We ran r2SCAN on a substitutional cadmium impurity at the sodium site (site 1 of 2) in Na3Mg2BiO6 (C2/m, #12) (1 out of 12) and found that its computed widest gap near the Fermi level is 2.251 eV and its computed gap between filled and empty levels is 0.000 eV.
When a neutral indium vacancy defect (site 2 of 3) in ordered In0.375Al0.625P0.125As0.875 (Pm, #6) (32-atom supercell, referenced to the pure elements) is calculated with PET-OMat-S+D3(BJ) (machine-learned potential), the defect formation energy is 3.19 eV.
When the (100) surface plane of LaCuAuGe2 (I-4m2, #119) (6.4 Å thick film) is calculated with HSE06, the work function is 3.91 eV.
When a substitutional manganese impurity at the niobium site in beta-Nb2C (P-31m, #162) (1 out of 18) is calculated with PBEsol, the density of states within about 0.4 eV of the Fermi level is 0.489 states/eV per atom, the spin polarisation near the Fermi level is 1.18 %, the net spin moment of the cell is 0.791 μB and the largest spin moment on one atom is 1.059 μB.
We ran MACE-MPA-0 (machine-learned potential) on SrAu6Si (R-3m, #166) and found that its energy of formation is -0.30 eV per atom.
We ran PBEsol on HfZrBiSb (P-3m1) and found that its energy of formation is -0.44 eV per atom.
When a neutral Cd vacancy (site 1 of 2) in CdZn2O3 (Pm) (24-atom cell, from the pure elements) is calculated with mBEEF (remark: doubtful: it includes the strain energy of another functional's geometry), the defect formation energy is 4.59 eV.
When a sheet of ZrNbTe4 (C2/m) (2 layers) is calculated with r2SCAN, the computed band gap is 0.00 eV.